Computed values

1. C_Si near the 4H-SiC(1-100)/SiO2 interface, 0.3 Å into the amorphous SiO2 from interface 1, at a site bonded to 1 C + 3 O, Fermi level at the VBM of 4H-SiC, against graphite and Si: HISS (remark: one site in one model; includes a wider rearrangement of the stack; involves a charge that breaks a bond of the interface's own; not checked against measurements) formation energy of the defect with charge q = -2 11.98 eV
2. hydroxyl-covered monoclinic HfO2(-111) with OH densities of 2.3 nm⁻² (terminal) and 2.3 nm⁻² (bridging), Cl atom (bonded to Si, and to Hf of the surface; Cl-Si 2.14 Å, Cl-surface Hf 2.96 Å) of intact adsorbed SiMeCl3, surface coverage 0.76 nm⁻²: r2SCAN ΔSCF on r2SCAN+rVV10 geometries (remark: not checked against measurements; at best metastable, as a reacted form is lower) core-level Cl 2p3/2 binding-energy shift (relative to Cl bonded to Si in gaseous SiMeCl3) -1.34 eV, initial-state part of the Cl 2p3/2 shift (relative to Cl bonded to Si in gaseous SiMeCl3) 0.08 eV, final-state (screening) part of the Cl 2p3/2 shift (relative to Cl bonded to Si in gaseous SiMeCl3) -1.42 eV
3. hydroxylated monoclinic ZrO2(-111), with 4.5 bridging OH per nm², C atom (bonded to N and 2 C; C-N 1.35 Å, C-C 1.40 to 1.41 Å) of intact adsorbed benzotriazole, coverage 0.75 per nm²: r2SCAN ΔSCF on r2SCAN+rVV10 geometries (remark: not checked against measurements; at best metastable, as a reacted form is lower; a bond of the surface opens) core-level C 1s binding-energy shift (relative to C bonded to N and 2 C in gaseous benzotriazole, 1.36, 1.39 and 1.41 Å from its heavy neighbours) -0.87 eV, initial-state part of the C 1s shift (relative to C bonded to N and 2 C in gaseous benzotriazole, 1.36, 1.39 and 1.41 Å from its heavy neighbours) 0.16 eV, final-state (screening) part of the C 1s shift (relative to C bonded to N and 2 C in gaseous benzotriazole, 1.36, 1.39 and 1.41 Å from its heavy neighbours) -1.03 eV
4. reaction Co(acac)3* → Co(CH3C(O)CHC(CH2)O)(acac)2* + H* on Co/Si-terminated CoSi(100) precovered with 2.6 CH3 per nm², 1.56 nm² cell, acac: acetylacetonate: rev-vdW-DF2 (remark: this method missed its lab check on clean surfaces' barriers; any barrier to entering the layer is left out) E_TS − E(gas-phase reactant) -1.20 eV
5. the aqueous cleavage of the Si-Si bond of SiH2-Si on an edge of a ten-atom cage cut from silicon and capped with H, as on a (100) face (a cluster model of silicon) by water (helped by NH3), 3 further explicit waters, etchant at 1 mol/L, direct path with no adduct: LC-ωPBE-D3(BJ)/SMD//B3LYP-D4 (remark: this method missed its lab check; the change with temperature is unreliable) common logarithm of the transition-state theory (TST) rate per bond per second in 1 molar etchant at 80 °C -0.8
6. aqueous-phase substitution reaction [VO(H3SiO4)(OH)(H2O)3]⁺ + H4SiO4 → [VO(H3SiO4)2(H2O)3]⁺ + H2O, ligand, in any protonation state: silicate: ωB97M-V/SMD//B3LYP-D4 with 12 explicit outer waters (remark: not checked against measurements, and ωB97M-V/SMD's mean absolute error on binding constants is 2.5 log units) log K_eq at 25 °C 0.1, ΔG°_rxn(25 °C) -0.5 kJ mol⁻¹
7. HCl adsorbed on Si-terminated IrSi(011) (axes b < a < c) precovered with 10.2 P per nm², 1.57 nm² cell: r2SCAN+rVV10//rev-vdW-DF2 (remark: the same calculation in rev-vdW-DF2 missed its lab check on clean surfaces) adsorbate binding energy (negative = attractive) -0.28 eV, weakening of adsorption relative to the clean surface (positive if weaker) 0.11 eV
8. SiGe (F-43m) with V on 3.12% of the Si sites (7.3×10²⁰ cm⁻³), ordered alloy, periodic array of neutral dopants, at the undoped r2SCAN lattice, no spin-orbit coupling: HSE06 on r2SCAN geometries (remark: not checked against measurements; unreliable, as the coarse k-mesh may polarize the carriers falsely) spin splitting at the top of the valence band (E_minority − E_majority) 0.217 eV, conduction-band-edge spin splitting ΔE_c (minority − majority) 0.016 eV
9. HfO2 (orthorhombic, Pca21, polar) with 6.25% of the anions replaced by S, Hf32O60S4 cell, zero applied stress, homogeneous P reversal with polar → spacer and spacer → polar layer transformation: HSE06 on r2SCAN+rVV10 geometries (remark: not checked against measurements; may be too low, as this method's own top may lie elsewhere) polarisation switching barrier 64.2 meV per formula unit
10. Si(100)-2×1 surface saturated with H–Si–Si–OH dimers, all oriented the same way within a row, Al atom (bonded to C and 2 Cl, and to O of the surface) of intact adsorbed AlMeCl2, surface coverage 0.85 nm⁻²: r2SCAN ΔSCF on r2SCAN+rVV10 geometries (remark: not checked against measurements; the surface is metastable, as it has a lower form) core-level Al 2p3/2 binding-energy shift (relative to Al bonded to C and 2 Cl in gaseous AlMeCl2) -2.67 eV, initial-state part of the Al 2p3/2 shift (relative to Al bonded to C and 2 Cl in gaseous AlMeCl2) -1.21 eV, final-state (screening) part of the Al 2p3/2 shift (relative to Al bonded to C and 2 Cl in gaseous AlMeCl2) -1.46 eV
11. O3 on CO-precovered Ru(0001) (9.8 CO/nm²), periodic surface cell of 1.02 square nanometres: RPBE//rev-vdW-DF2 (remark: the same calculation in rev-vdW-DF2 missed its lab check on clean surfaces; an adsorbed state may be short-lived; it may split as it lands) adsorbate binding energy (negative = attractive) -1.56 eV
12. single chlorine atom adsorbed on a suspended BiOCl monolayer: HSE06 (remark: the defect holds the carrier little better than the perfect sheet does; the carrier is lower when delocalised; such values missed their lab check) (-/2-) level relative to the valence band maximum 4.23 eV, (-/2-) level's depth below the conduction band minimum -0.46 eV, defect level ε(-1/-2) with respect to the vacuum level -3.95 eV
13. hydroxylated α-Al2O3(0001), with 15.3 bridging OH per nm², N atom (bonded to C and Ta; accepting an H bond from O) of intact adsorbed Ta(NtBu)(NMe2)3, coverage 0.73 per nm²: HSE06 ΔSCF on r2SCAN+rVV10 geometries (remark: not checked against measurements) core-level N 1s binding-energy shift (relative to N bonded to C and Ta in gaseous Ta(NtBu)(NMe2)3) -0.94 eV
14. amorphous gallium zinc oxide with an atomic Ga:Zn ratio of 5:1, O atom (bonded to 2 Ga at 1.75 to 1.79 Å), quenched, defect-free, sample ID 4: LAK on r2SCAN geometries (remark: such values missed their lab check; a learned potential made the glass; the sign means little, as η is near 1) C_Q(¹⁷O) 4.27 MHz
15. the reaction Cu(acac)2* → Cu(acac)* + acac* on Al-terminated θ-CuAl2(001) precovered with 2.7 CH3CH(CH2)CH3 per nm², 1.83 nm² cell, acac: acetylacetonate: harmonic transition-state theory on rev-vdW-DF2 (remark: this method missed its lab check on clean surfaces' barriers; the surface itself rearranges; the layer rearranges into a higher form than its reference, and a lower one may exist; the search may have missed a lower arrangement of the layer; may be too fast, as any rise to the separated fragments isn't counted) log10(reaction probability per collision from the gas) at 300 °C, site blocking by the layer ignored 0.0
16. loss of one I atom from adsorbed SiH2I to the Si/Ti-terminated Ti5Si3(0001) surface, leaving SiH2* and I*: rev-vdW-DF2 (remark: this method missed its lab check; the program warned about an electronic state; a lower path, on which other bonds change too, may exist; a much lower path may exist; no saddle was found on the path) proposed-path barrier height above the adsorbed initial state 1.06 eV
17. inward F diffusion at the C54 TiSi2(131) surface with Si/Ti termination, axes a < b < c, the most weakly bound atom of an adsorbed layer of 9.5 F atoms/nm² (7 per cell), with the others left on the surface, from its most stable site on the surface to that up to 2.15 Å deep: RPBE on rescaled rev-vdW-DF2 geometries (remark: not checked against measurements; metastable, as a structure with a displaced host atom lies lower; the saddle leads to a state with another adatom moved) ZPE-uncorrected overall barrier 3.33 eV
18. Hf adatom on a free-standing 1T-HfSe2 monolayer with a nearest-neighbour Se divacancy across the layer, one vacancy in the top and one in the bottom face: RPBE on r2SCAN+rVV10 geometries (remark: the same calculation in r2SCAN+rVV10 missed its lab check; the empty opening is metastable) E_ads at the most favorable site, referenced to the isolated atom, positive for binding 4.43 eV, penetration transition-state energy vs. free atom -3.10 eV, energy at the most stable site relative to an adatom on the pristine sheet -0.44 eV, E_TS for penetration vs. adatom on the pristine sheet 0.90 eV
19. an N vacancy with added F near the interface of Si3N4 on the polar faces of Al0.25Ga0.75N, 1.2 Å into the amorphous Si3N4 from interface 1, the metal face, (0001), of Al0.25Ga0.75N against Si3N4: HSE06 (remark: one site in one model) net spin polarization N↑ − N↓ in charge state +1 1 μ_B, d_min of the F atom (bond to Si, q = +1) 1.666 angstrom, atomic charge of F in the intrinsic atomic orbital basis, charge state +1 -0.47 e, Hirshfeld spin population of the most spin-polarized atom, Si, charge state +1 0.46 μ_B
20. ZnO, Pd on the Zn site, charge +1, spin 3/2, about C3v symmetry, nucleus: O with 4 Zn at 1.95 to 1.98 Å, 4.99 Å from the atom with the most spin, mean of 6 alike: r2SCAN on HSE06 geometries (remark: in a test radical the isotropic part was over 25% off the all-electron value) ¹⁷O A_iso -1.06 MHz, ¹⁷O anisotropic HFCC A_aniso (A∥ = A_iso + 2A_aniso) -0.72 MHz
21. Hf(NMe2)4 adsorbed on AlN(0001), with three F for every four top Al atoms, coverage 1.00 per nm², intact: r2SCAN+rVV10 (remark: not checked against measurements; partly dissociated, with a bond stretched by over 18%; the slab has an unscreened polarization field; a bond of the surface opens) electronic adsorption energy ΔE_ads, exothermic negative -5.26 eV
22. amorphous In-Ga oxide (In:Ga = 3:1), In atom (bonded to 5 O; to 6 O without the defect; 2.45 Å from the defect) at an O vacancy holding two H (charge +2; as one H on metal and a hydroxyl; the missing O was bonded to 3 In and 1 Ga; nearest metals In at 2.1 Å, Ga at 2.2 Å, In at 2.2 Å, In at 2.5 Å and In at 3.4 Å): r2SCAN (remark: not checked against measurements; a learned potential made the glass; without the cell's charged background, about 0.2 eV higher per unit of positive charge; with the core hole its sign may differ) In 1s binding energy shift without final-state effects, relative to the In average in the defect-free film -0.29 eV, initial-state In 1s core-level shift (CLS) from the same atom's binding energy in the pristine structure 0.50 eV
23. amorphous indium gallium oxide with an atomic In:Ga ratio of 2:1, In atom (bonded to 5 O; 2.52 Å from the defect) at interstitial H (charge -1; as H on metal; nearest metals Ga at 1.6 Å, In at 2.5 Å, In at 2.8 Å, In at 3.0 Å and Ga at 3.2 Å): LAK on r2SCAN geometries (remark: such values missed their lab check, which had only other elements; a learned potential made the glass; usually not the lowest form at this charge) ¹¹⁵In NQCC (C_Q) 169 MHz
24. cleavage of the B–O bond in the borosilicate glass model cluster B(OH)2-OSi(OH)3 by aqueous H3PO4, microsolvated by 6 extra waters, 1 mol/L etchant, associative route, not the most favorable path found: PBE0-D3(BJ)/SMD//B3LYP-D4 (remark: this method missed its lab check) Gibbs energy of activation at 25 °C taken as the largest increase from the reactants or any preceding minimum 59.7 kJ mol⁻¹